Simulation summary

* ZrNb2Mo [P4/mmm, #123]: PET-OMat-S (machine-learned potential) bulk modulus B_0 141 GPa
* Sr2ZnTeO6 [C2/m, #12]: PBEsol bulk modulus B_0 135 GPa
* AgAlCOCl4 [P-1, #2]: MACE-MPA-0+D3(BJ) (machine-learned potential) bulk modulus B_0 6 GPa
* ZrCdGa2 [P4/mmm, #123]: PET-OMat-S (machine-learned potential) bulk modulus B_0 89 GPa
* Mg3AsCl3 [Pm-3m]: PET-OMAD-S (machine-learned potential) bulk modulus B_0 55 GPa
* Ta3W2Ti [P4/mmm, #123]: EAM (force field) bulk modulus B_0 200 GPa
* LiBaBO3 [C2/m, #12]: PBEsol bulk modulus B_0 74 GPa
* SrMg2As2 [C2/m]: PET-OMAD-S (machine-learned potential) bulk modulus B_0 48 GPa
* Ti2W5 [R-3m, #166]: PBEsol bulk modulus B_0 249 GPa
* SnGe3Si8 [P3m1, #156]: PET-OMAD-S (machine-learned potential) bulk modulus B_0 75 GPa
* Pd2Au2Sn [I4/mmm, #139]: PBEsol bulk modulus B_0 161 GPa
* V2W3C2N3 [P-6m2]: MACE-MPA-0 (machine-learned potential) bulk modulus B_0 393 GPa
* AuCu4 [I4/m]: PET-OMat-S (machine-learned potential) bulk modulus B_0 140 GPa
* FrGaO2 [I-42d, #122]: HSE06 bulk modulus B_0 72 GPa
* Sr2V2O7 (distrontium divanadate) [C2/m, #12]: PET-MAD-S 1.6+D3(BJ) (machine-learned potential) bulk modulus B_0 65 GPa
* Mo2NbSi2 [P4/mbm, #127]: PBEsol bulk modulus B_0 226 GPa